At the r2SCAN level, a Li$_{\mathrm{Cu}}$ center (5-fold site) in Sr$_{2}$Cu$_{3}$InSn$_{4}$ (P$\bar{4}$m2) (1 out of 12) shows a unit-cell parameter a of 4.510 Å, a length of lattice vector c of 11.64 Å, a mean dopant–neighbour distance over the 5 closest atoms of 2.745 Å and an atomic volume change ΔΩ/Ω$_{0}$ of 0.558 %.